Computed values

compound  space group  system  method  remark  substitution energy [eV]
Zn₂SnGeN₄  No. 82  Al_Zn (site 1 of 2), 1 in 8  SevenNet-0 (machine-learned potential)  -  -2.60
BaSi2  P6/mmm  Eu substituting for Ba, 1 in 12  r2SCAN meta-GGA  -  -0.03
AgCu₂Al₄  No. 166  Zn_Al (next to 12 Al), 1 in 16  DFT-LDA  doubtful: it includes the strain energy of another functional's geometry  0.08
PtZn₃  No. 59  Pd_Pt, 1 in 8  HSE06 hybrid DFT  -  0.19
In3Ga2Al3As8  Cm  Sn substituting for Ga (site 1 of 2), 1 in 6  OFR2  doubtful: it includes the strain energy of another functional's geometry  1.06
Si₂GeSn  No. 166  Co_Si (next to 3 Ge and 1 Sn), 1 in 16  MS-B86bl  doubtful: it includes the strain energy of another functional's geometry  1.59
In₇As₅Sb₂  No. 12  Se_Sb, 1 in 4  DFT (PBEsol)  -  -1.23
Pt₃In₂  No. 194  Pb_In (site 2 of 3), 1 in 16  r2SCAN meta-GGA  -  1.12
B₃P₂Sb  No. 44  Ge_B (next to 3 P and 1 Sb), 1 in 27  r2SCAN meta-GGA  -  2.33
Mg₂ZnWO₆  No. 146  Ga_Mg (site 2 of 2), 1 in 8  DFT-LDA  doubtful: it includes the strain energy of another functional's geometry  3.30
Ti₄VC₂N₃  No. 160  Pb_Ti (site 1 of 4), 1 in 16  SCAN+rVV10  doubtful: it includes the strain energy of another functional's geometry  9.82
hexagonal LiO  No. 194  Cr_Li (site 1 of 2), 1 in 36  WC  doubtful: it includes the strain energy of another functional's geometry  0.86
V₁₀Si₆C  No. 162  W_V (site 3 of 3), 1 in 20  vdW-DF2  doubtful: it includes the strain energy of another functional's geometry  0.60
Hf₂Sn₂S₅Se₃  No. 156  Al_Sn (next to 3 S and 3 Se), 1 in 6  optB88-vdW  doubtful: it includes the strain energy of another functional's geometry  -0.94
CdZn₃S₄  No. 115  In_Zn (site 1 of 2), 1 in 12  PET-OMat-S (machine-learned potential)  -  1.11
Hf₃ZrS₅Se₃  No. 156  Lu_Hf (site 2 of 3), 1 in 9  rVV10  -  0.15
ZnIn₇  No. 225  Ni_Zn, 1 in 4  DFT (PBEsol)  doubtful  0.47
CaCu₂Si  No. 194  Zn_Cu, 1 in 16  r2SCAN meta-GGA  -  0.20
Sc₅Si₃  No. 193  Hf_Sc (8-fold site), 1 in 30  HSE06 hybrid DFT  -  0.29
YAl₃C₃  No. 194  Sn_Al (3-fold site), 1 in 18  r2SCAN meta-GGA  -  3.02
Ir₂Si  No. 62  Au_Si, 1 in 8  HSE06 hybrid DFT  -  4.41
Cu₂HgSnSe₂Te₂  No. 5  Bi_Se, 1 in 8  PET-MAD-S 1.6 (machine-learned potential)  -  1.37
RhAgTe₄  No. 10  Cd_Ag, 1 in 4  HSE06 hybrid DFT  doubtful: it includes the strain energy of another functional's geometry  -0.33
Ca2CuGa3Al4  C222  Ge substituting for Ga (5-fold site), 1 in 9  HSE06 hybrid DFT  -  0.11
Ga₇AlSb₈  No. 8  Sn_Ga (site 5 of 7), 1 in 21  PBEsol+D3  doubtful: it includes the strain energy of another functional's geometry  0.78
Ni6Zn2N  P4/mmm  Hg substituting for Zn, 1 in 8  PET-OMAD-S (machine-learned potential)  -  0.97
LaCo4B  P6/mmm  Sr substituting for La (20-fold site), 1 in 6  r2SCAN meta-GGA  -  0.80
Pd2Ge  I4/mmm  Zn substituting for Ge, 1 in 8  HSE06 hybrid DFT  -  0.24
H₂I₃  No. 43  Te_I (site 1 of 2), 1 in 18  r²SCAN+D3(BJ)  doubtful: it includes the strain energy of another functional's geometry  -0.46
IrPd7  Fm-3m  Co substituting for Ir, 1 in 4  MS1  doubtful: it includes the strain energy of another functional's geometry  -0.57
Y₄GeBi₂Te  No. 10  I_Te, 1 in 4  r²SCAN+D3(BJ)-ATM+SOC  doubtful: it includes the strain energy of another functional's geometry  0.83
SnSb₂Te₄  No. 166  Cr_Sb, 1 in 8  r²SCAN+rVV10  -  -0.40